crystal, system, functional, remark, result
bare Cu(111) surface, "inhibitor layer of bis(dimethylamino)dimethylsilane (bound by SiMe2(NMe2)2 → SiC6H17N2* + ½ H2), 1.48 nm² cell", rev-vdW-DF2//r2SCAN+rVV10, r2SCAN+rVV10 missed its lab check on layers' densities and losses; the full layer is unfavourable at 200 °C and 100 Pa; this layer may not form, reaction energy per added molecule (from 1.3 to 2 per nm²) 0.37 eV; reaction energy per added molecule (from 2 to 2.7 per nm²) -0.03 eV
bare monoclinic HfO2(-111), "ordered monolayer of the sulfonic acid C10H5F17O3S (R-SO3H → RSO3* + H*, R = 1H,1H,2H,2H-perfluorodecyl, H* on a surface anion)", r2SCAN+rVV10 on rev-vdW-DF2 geometries, "not checked against measurements; a small difference, which magnifies errors", "reaction energy per added molecule (on going from 2.29 to 3.44 per nm², negative if favourable) -3.3 eV"
pristine Mo(110), "ordered monolayer of the carboxylic acid C11H5F17O2 (R-COOH → RCOO* + ½ H2, R = 1H,1H,2H,2H-perfluorodecyl)", rev-vdW-DF2, "not checked against measurements; a small difference, which magnifies errors; at one density or more, a carboxylate has bent over, and binds through its carbon too", "reaction energy per added molecule (on going from 2.38 to 2.86 per nm², negative if favourable) -2.5 eV; reaction energy per added molecule (on going from 2.86 to 3.58 per nm², negative if favourable) -3.0 eV"
amorphous SiO2 with 4.1 OH/nm², "inhibitor layer of CF3C2H4SH (bound by CF3C2H4SH + OH* → C3H4SF3* + H2O), 1.45 nm² cell", optB88-vdW//r2SCAN+rVV10, r2SCAN+rVV10 missed its lab check on layers' densities and losses; one patch of a glass that a learned potential made; the full layer is unfavourable at 200 °C and 100 Pa; the slab has a lower form; this layer may not form, reaction energy per added molecule (from 2.8 to 3.4 per nm²) 0.47 eV; reaction energy per added molecule (from 3.4 to 4.1 per nm²) 0.92 eV
pristine α-Al2O3(0001), "ordered monolayer of the phosphonic acid C4H11O3P (R-PO(OH)2 → RPO3H* + H*, R = butyl, H* on a surface anion)", r2SCAN+rVV10 on rev-vdW-DF2 geometries, "not checked against measurements; a small difference, which magnifies errors; at one density or more, protons moved, so the layer isn't quite the equation's product; at one density or more, includes a rearrangement of the surface", "reaction energy per added molecule (on going from 2.56 to 3.41 per nm², negative if favourable) -1.6 eV; reaction energy per added molecule (on going from 3.41 to 5.11 per nm², negative if favourable) -3.8 eV"